Computed values

Formula  Symmetry  Case  Theory  Remark  VBM depth below vacuum [eV]
2H-SiC(10-10) surface  -  5.3 Å film with H-terminated surfaces  DFT (PBE)  -  5.1
pseudobrookite MgTi2O5(001) surface  -  10.0 Å thick  DFT (PBEsol)  -  6.1
Na2ZnHfO4(010) surface  #12  7.8 Å thick  DFT (PBEsol)  -  4.1
Cd3SeTe2(010) surface  #44  20.2 Å thick  DFT (PBEsol)  -  5.3
In5As2Sb3(100) surface  #119  6.9 Å thick  LAK  -  4.8
rutile GeO2(100) surface  #136  6.6 Å thick  HSE06@PBE  -  9.8
K2Se3(110) surface  #36  6.0 Å thick  DFT (PBE)  -  4.2
zircon-type YVO4(100) surface  -  7.1 Å thick  optB86b-vdW  -  7.5
Bi2Sb2SeTe5  #10  nanosheet, 1L  HSE06 hybrid DFT  -  5.4
BiPO4(001) surface  #63  14.4 Å thick  HSE06@PBE  -  8.2
GeSi5(010) surface  #44  17.4 Å film with H-terminated surfaces  DFT (PBEsol)  -  4.5
InGaSSe  -  magnesium at the indium position (MgIn) in a sheet, 1 out of 9  HSE06@PBE  doubtful  6.5